DFT results

* ZnGeSiO5 (space group Pc): r2SCAN mean atomic volume 15.0 Å³ per atom